We ran PBEsol + Landauer transport on the hcp Ru(0001) / I4/mmm Al4Ca(100) junction (listed from the bottom up, matched at 29:4 surface cells, strained by up to 2.2%, each crystal's close-packed rows turned from the last one's by 9°) (remark: the same calculation in r2SCAN missed its lab check on sharp joins of pure metals; an idealized interface) and found that its specific resistance is 2.58 fΩ m², its mean electron reflection probability (incident from the lower Ru) is 84.8 %, its mean electron reflection probability (incident from the upper Al4Ca) is 44.6 % and its Landauer conductance per area is 0.2510 ×10¹⁵ S/m².

When the symmetric tilt boundary on the (11-23) plane of hcp rhenium, rotation axis [1-100] is calculated with PBEsol + Landauer transport (remark: the same calculation in r2SCAN missed its lab check), the specific resistance is 0.836 fΩ m², the mean electron reflection probability is 52.6 % and the Landauer conductance per area is 0.6293 ×10¹⁵ S/m².

When the Al-terminated θ-CuAl2(110) / 11.5 C atoms per nm² / Al2-terminated θ-CuAl2(110) junction (listed from the bottom up, close-packed rows parallel) is calculated with LAK + Landauer transport (remark: the same calculation in r2SCAN missed its lab check on sharp joins of pure metals; an idealized interface; may not be converged; a lower structure may exist), the specific resistance is 3.14 fΩ m², the mean electron reflection probability is 73.4 % and the Landauer conductance per area is 0.2340 ×10¹⁵ S/m².

When the Σ3 (112)[1-10] symmetric tilt grain boundary in fcc Al is calculated with LAK + Landauer transport (remark: the same calculation in r2SCAN missed its lab check), the specific resistance is 0.353 fΩ m², the mean electron reflection probability is 32.9 % and the Landauer conductance per area is 0.9324 ×10¹⁵ S/m².

We ran PBEsol + Landauer transport on the Σ21 (4-21)[11-2] symmetric tilt grain boundary in L12 Al3Sc (remark: the same calculation in r2SCAN missed its lab check on pure metals' clean boundaries) and found that its specific resistance is 1.57 fΩ m², its mean electron reflection probability is 47.3 % and its Landauer conductance per area is 0.3017 ×10¹⁵ S/m².

We ran LAK + Landauer transport on the (11-21) boundary between twin-related grains of WC-type MoP (remark: the same calculation in r2SCAN missed its lab check on pure metals' clean boundaries) and found that its specific resistance is 1.13 fΩ m², its mean electron reflection probability is 41.7 % and its Landauer conductance per area is 0.3676 ×10¹⁵ S/m².

We ran r2SCAN + Landauer transport on the bcc Mo(110) / C49 ZrSi2(001) junction (listed from the bottom up, matched at 12:3 surface cells, strained by up to 1.9%, each crystal's close-packed rows turned from the last one's by 17°) (remark: this method missed its lab check on sharp joins of pure metals; an idealized interface; may not be converged) and found that its specific resistance is 3.19 fΩ m², its mean electron reflection probability (incident from the lower Mo) is 82.7 %, its mean electron reflection probability (incident from the upper ZrSi2) is 46.4 % and its Landauer conductance per area is 0.2021 ×10¹⁵ S/m².

We ran LAK + Landauer transport on the Au(fcc)/Ru(hcp) interface with (111)/(0001) orientation (stack order bottom → top, 13:16 coincidence-lattice match, strained by at most 1.4%, twist angle 14° between consecutive crystals' close-packed rows) (remark: the same calculation in r2SCAN missed its lab check; an idealized interface) and found that its specific resistance is 1.37 fΩ m², its mean electron reflection probability (incident from the lower Au) is 47.9 %, its mean electron reflection probability (incident from the upper Ru) is 73.9 % and its Landauer conductance per area is 0.4460 ×10¹⁵ S/m².

We ran PBEsol + Landauer transport on the asymmetric 40.5° grain boundary (5 -14 3)/(-5 -13 6) (Σ23) in bcc Mo (remark: the same calculation in r2SCAN missed its lab check) and found that its specific resistance is 0.889 fΩ m², its mean electron reflection probability (incident from the (5 -14 3) grain) is 53.0 %, its mean electron reflection probability (incident from the (-5 -13 6) grain) is 52.5 % and its Landauer conductance per area is 0.5935 ×10¹⁵ S/m².

We ran LAK + Landauer transport on the HCP Ru(0001)–FCC Rh(111) contact (listed bottom to top, strain ≤ 0.3%, close-packed rows parallel) (remark: the same calculation in r2SCAN missed its lab check; an idealized interface) and found that its specific resistance is 0.353 fΩ m², its mean electron reflection probability (incident from the lower Ru) is 32.4 %, its mean electron reflection probability (incident from the upper Rh) is 48.4 % and its Landauer conductance per area is 1.145 ×10¹⁵ S/m².

We ran PBEsol + SOC + Landauer transport on the (109)[010] symmetric tilt grain boundary in C11b WSi2 (remark: the same calculation in r2SCAN missed its lab check on pure metals' clean boundaries; sensitive to the cell, as the crystal has few channels) and found that its specific resistance is 6.80 fΩ m², its mean electron reflection probability is 51.8 % and its Landauer conductance per area is 0.07616 ×10¹⁵ S/m².

When the (5 -1 2)//(2 -1 -1) asymmetric boundary (42°) in MnP-structured RhSi is calculated with LAK + Landauer transport (remark: the same calculation in r2SCAN missed its lab check on pure metals' clean boundaries; a lower structure may exist; sensitive to the cell, as the crystal has few channels), the specific resistance is 8.27 fΩ m², the mean electron reflection probability (incident from the (5 -1 2) grain) is 58.8 %, the mean electron reflection probability (incident from the (2 -1 -1) grain) is 68.8 % and the Landauer conductance per area is 0.07715 ×10¹⁵ S/m².

We ran PBEsol + Landauer transport on the Σ17 (223)[1-10] symmetric tilt grain boundary in rock-salt TiN (remark: the same calculation in r2SCAN missed its lab check on pure metals' clean boundaries) and found that its specific resistance is 1.08 fΩ m², its mean electron reflection probability is 58.5 % and its Landauer conductance per area is 0.5437 ×10¹⁵ S/m².

When the CsCl-type NiAl(110) / 4 atomic planes of W2N (fcc metal with ordered N in half of its octahedral holes)(001) / CsCl-type NiAl(110) junction (listed from the bottom up, matched at 3:2:3 surface cells, strained by up to 3.7%, each crystal's close-packed rows turned from the last one's by 11° then 11°) is calculated with LAK + Landauer transport (remark: the same calculation in r2SCAN missed its lab check on sharp joins of pure metals; an idealized interface), the specific resistance is 2.24 fΩ m², the mean electron reflection probability is 69.6 % and the Landauer conductance per area is 0.3106 ×10¹⁵ S/m².

We ran PBEsol + Landauer transport on the fcc Ir(111) / 1 atomic plane of bcc Ta(110) / fcc Ir(111) junction (listed from the bottom up, matched at 6:5:6 surface cells, strained by up to 0.9%, each crystal's close-packed rows turned from the last one's by 19° then 19°, the two leads aligned) (remark: the same calculation in r2SCAN missed its lab check on sharp joins of pure metals; an idealized interface) and found that its specific resistance is 0.947 fΩ m², its mean electron reflection probability is 64.5 % and its Landauer conductance per area is 0.6809 ×10¹⁵ S/m².

We ran r2SCAN + Landauer transport on the Σ9 (114)[1-10] symmetric tilt grain boundary in fcc Cu (remark: this method missed its lab check; a lower structure may exist) and found that its specific resistance is 0.118 fΩ m², its mean electron reflection probability is 11.8 % and its Landauer conductance per area is 0.9992 ×10¹⁵ S/m².